DFT results

Compound, Symmetry, Method, Result, observed
monoclinic Mn2FeO5, P21/m, r2SCAN+U, density 4.62 g/cm³; energy relative to competing phases 51 meV/atom, -
tetragonal magnesium germanium phosphide, I-42d, an optimally tuned hybrid with spin-orbit coupling, theoretical bandgap energy 2.2 eV, "MgGeP2 (sphalerite, F-43m): band gap = 2.0 eV"
2H-tin disulfide, P-3m1, r2SCAN+rVV10, G 23 GPa; Young's modulus 56 GPa, -
monoclinic GaAlSe3, Cc, r2SCAN meta-GGA, atomic volume 25 A^3/atom, -
tetragonal ZnBeTe2, I-42d, r2SCAN meta-GGA, density 5.37 g/cm³; energy relative to competing phases 7 meV/atom, -
monoclinic Sm2Dy3Ge4, P21/c, r2SCAN meta-GGA, "unscreened plasma frequency ωp from the r²SCAN functional 1.93 eV; electrical resistivity of a square nanowire 8 nm wide at 300 K (r2SCAN) 141.2 uOhm cm; electrical resistivity due to phonon scattering at 77 K, calculated with Ziman's formula and the r2SCAN functional 35.72 uOhm cm; electron transport lifetime τtr at 300 K (Drude model, r2SCAN) 7.3 fs; r2SCAN phonon-limited TCR at 300 K 0.347 % per K; maximum-to-minimum directional resistivity ratio 3.21", -
Kurrol's salt (sodium metaphosphate), P21/c, r2SCAN meta-GGA, density 2.62 g/cm³; energy relative to competing phases 10 meV/atom; cohesive energy 4.99 eV per atom, "density = 2.5 g/cm³ (Kurrol's salt, monoclinic, single crystal, pycnometry or flotation)"
Ba3ZnTa2O9, P-3m1, r2SCAN meta-GGA, "phononic thermal conductivity κph parallel to the crystallographic a axis at 300 K from the BTE at the r2SCAN level 5.03 W/mK; κ_lat,b (300 K, BTE, r2SCAN) 5.03 W/mK; phonon thermal conductivity along the c axis at 300 K from r2SCAN Boltzmann transport calculations 4.17 W/mK; Λ50 at 300 K (phonon BTE, r2SCAN) 10.2 nm; isotopically pure average lattice thermal conductivity at 300 K (r2SCAN, BTE) 4.77 W/mK; r2SCAN BTE 4ph share of heat-carrying phonon scattering at T = 300 K 8.0 %", "thermal conductivity = 3.9 W/(m K) (complex perovskite, ceramic)"
cubic La3HfO, Pm-3m, "Eliashberg theory (on r2SCAN's linear response, with PBEsol's spin-orbit correction)", "ξ0 (clean limit, r2SCAN + any SOC correction) 150 nm; electron–phonon coupling constant times mean square phonon energy (r2SCAN, including any spin–orbit correction) 96 meV²; Allen-Dynes logarithmic average frequency ωln (r2SCAN, any SOC correction included) 9.5 meV", -
orthorhombic hexavanadium tridecaoxide, Fmmm, r2SCAN meta-GGA, heat of formation -2.6 eV per atom, V6O13 (C2/m): formation enthalpy = -1062 kcal/mol (298 K)
palmierite-type barium phosphate, -, r2SCAN meta-GGA, heat of formation -3.2 eV per atom, formation enthalpy = -998 kcal/mol (298 K)
Zr6IrSb2, P-62m, r2SCAN meta-GGA, net spin moment 0.0 μB/atom, -